Within MACE-MPA-0 (machine-learned potential), Sc2Ge2O7 in Fd-3m (+1.6% biaxial strain in the (111) plane, other dimensions held) is found to have an energy relative to the unstrained structure of 7.370 meV atom⁻¹ and a direction-averaged in-plane stress σ$_{ip}$ (positive for tension) of 6.816 GPa.

ScInN$_{2}$ in P$\bar{6}$m2 (+3.6% [0001] uniaxial strain) was studied in r2SCANh, where its theoretical E$_{g}$ equals 1.45 eV.

A two-dimensional (2D) nanosheet of zirconium disulfide (ZrS$_{2}$) was studied in HSE06, where its electron affinity equals 4.98 eV.

Ga$_{5}$AlAs$_{6}$ in R3 (+3.6% (0001) biaxial strain) was studied in GFN1-xTB (tight binding), where its energy relative to the unstrained structure equals 21.77 meV atom⁻¹ and its direction-averaged in-plane stress σ$_{ip}$ (positive for tension) equals 3.870 GPa.

MgBe$_{2}$P$_{2}$ in P$\bar{3}$m1 (under uniaxial strain of -2.4% in the [11$\bar{2}$0] direction, other dimensions fixed) was studied in LDA, where its theoretical E$_{g}$ (direct) equals 2.426 eV.

Ba$_{2}$SrTi$_{3}$O$_{9}$ in Cmmm (-1% (001) biaxial strain) was studied in PBEsol (remark: doubtful), where its hole effective mass m$_{h}$* harmonically averaged over directions equals 1.144 m0.

Cu$_{2}$NCl in P3m1 was studied in AM05, where its formation energy from the elements equals 0.23 eV/atom.

Re$_{2}$S$_{3}$Te in P3m1 was studied in PBE+D3(BJ), where its mean atomic volume equals 18.6 Å3/atom.

CsLuSn$_{2}$O$_{6}$ in I$\bar{4}$2m was studied in PBE, where its formation energy from the elements equals -1.70 eV/atom.

Within PBEsol, Tl$_{2}$Cu$_{2}$SnS$_{4}$ in Ibam is found to have a formation energy from the elements of -0.32 eV/atom.

Li2Ga2SSe3 in P3m1 was studied in PBE+D3(BJ), where its ρ$_{calc}$ equals 4.503 g cm⁻³, its mean nearest-neighbor separation equals 2.444 Å, its unit-cell parameter a equals 3.717 Å, its unit cell dimension c equals 13.02 Å and its mean distance between the lithium site and the 4 closest atoms equals 2.406 Å.

Within PBE, YScAlN$_{3}$ in Amm2 (remark: doubtful: it includes the strain energy of another functional's geometry) is found to have a formation energy from the elements of -1.36 eV/atom.